Simulation summary

| formula | symmetry | method | result |
|---|---|---|---|
| Ba2Ge2Te5 | Pna21 | hybrid DFT (HSE06) | volume 35.1 Å³/atom |
| MgBaO$_{2}$ | P3$_{1}$21, no. 152 | Boltzmann equation in r²SCAN | share of the lattice thermal conductivity that is tunnelling between modes in r2SCAN at 300 K 9.62 %; ratio of the best direction's lattice thermal conductivity to the worst's at 300 K by the Boltzmann equation in r2SCAN 1.05; lattice thermal conductivity in its worst direction at 300 K by the Boltzmann equation in r2SCAN 4.19 W/(m K); mean width of the phonons, as a share of their frequency, in r2SCAN at 300 K 2.3 %; mean lattice thermal conductivity at 300 K by the Boltzmann equation in r2SCAN 4.26 W/(m K) |